| Crystal | Space group | Method | Remark | Result |
|---|---|---|---|---|
| tetragonal Heusler Rh2FeSn | - | r²SCAN | - | bulk modulus K 200 GPa |
| hexagonal Nd2Mn3Cu9As7 | No. 174 | r²SCAN | - | real relative permittivity (n² − k²) at 633 nm 9.4; dielectric loss factor ε″ at 633 nm wavelength 24 |
| D022 TaNi3 | I4/mmm | r²SCAN | metallic, and in good metals electrons carry most of the heat | κe (Wiedemann–Franz, 300 K) 76 W/(m K); B/G 2.33; longitudinal speed of sound 5.57 km s⁻¹; transverse elastic wave velocity vt 2.91 km s⁻¹; mean sound speed 3.25 km s⁻¹; characteristic Debye temperature Θ 423 K; κph,min 1.2 W/(m K) |
| HfAu3 | Pmmn | r²SCAN | - | average Bader volume of Hf 12.7 Å^3; average Bader volume of Au 19.7 Å^3 |
| RbK3(TeO3)2 | P-3 | r²SCAN | - | average electron effective mass 1.20 mₑ |
| tetragonal Pd6GaGe | No. 121 | r²SCAN | - | Ge quadrupolar coupling magnitude 28.4 MHz; max. NQR freq. (Ge) 4.74 MHz |
| triclinic TaNb3Mo | No. 2 | r²SCAN | - | g(EF) 1.11 per eV per atom |
| monoclinic C5H2N2O6U | No. 15 | r2SCAN+rVV10 | - | average electron effective mass 12.00 mₑ |
| tetragonal Ti3Mn2Au | No. 123 | r²SCAN | - | first-neighbor distance r(Ti–Mn) 2.65 Å; first-neighbor distance r(Ti–Au) 2.85 Å |
| tetragonal Ti3WMn2 | No. 123 | r²SCAN | - | electric field gradient (EFG) Vzz at tungsten nuclei 12.0 ×10²¹ V/m²; (Vxx − Vyy)/Vzz at the W site 0.00; electric field gradient (EFG) Vzz at manganese nuclei -1.21 ×10²¹ V/m²; (Vxx − Vyy)/Vzz at the Mn site 0.00; Mn quadrupolar coupling magnitude 9.66 MHz; max. NQR freq. (Mn) 2.90 MHz |
| cubic Hf3AuN | No. 221 | r²SCAN | - | volume 16.9 Å³ per atom |
| monoclinic Ag3Ga(PO4)2 | No. 12 | r2SCAN shifted to the HSE06 gap | - | index of refraction at 589 nm for light polarized 18° from the c-axis 1.89; b-axis refractive index at 589 nm 1.91; index of refraction at 589 nm along a principal axis tilted 12° from a 1.91 |